DFT results

[rev-vdW-DF2] reaction Co(tmeda)Cl2* → Co(tmeda)Cl* + Cl* on Co/Si-terminated CoSi(100), tmeda: tetramethylethylenediamine (remark: this method puts whole depositions too far uphill): energy change of the surface reaction, each species adsorbed on its own = 0.22 eV
[RPBE//rev-vdW-DF2] reaction Ir(Me-amd)(CO)2* + O* → Ir(CH3NC(CH3)NCH2)(CO)2* + OH* on Ir(111), Me-amd: N,N'-dimethylacetamidinate (remark: this method puts whole depositions too far uphill): energy change of the surface reaction, each species adsorbed on its own = 0.60 eV
[r²SCAN+rVV10//rev-vdW-DF2] the reaction CHCCHCHC* → CCHCHC* + CH* on Si-terminated C49-TiSi2(021) (axes a < c < b) (remark: not checked against measurements): energy change of the surface reaction, each species adsorbed on its own = -0.31 eV
[optB88-vdW//rev-vdW-DF2] the reaction CO2* → CO* + O* on Si-terminated IrSi(011) (axes b < a < c) (remark: not checked against measurements): energy change of the surface reaction, each species adsorbed on its own = 0.34 eV